Computed values

We ran r2SCAN ΔSCF on r2SCAN+rVV10 geometries on a surface Hf atom (bonded to 6 O, and to O of the adsorbate; 3.3 Å below the adsorbate-free surface's top heavy atom; one of 2 alike) beside intact adsorbed hexafluoroacetylacetone (enol) on amorphous HfO2 with 6.7 OH per nm² (coverage 0.84 per nm²) (remark: its lab check passed, but had no case like this; one small patch, and a learned potential made the glass; its calibration, in a metal, may not carry over; at best metastable, as a reacted form is lower; a bond of the surface opens; less sure for a transition metal in a compound) and found that its Hf 4f7/2 binding energy (referenced to the vacuum level of the adsorbate-free surface, calibrated to one measured line) is 21.01 eV.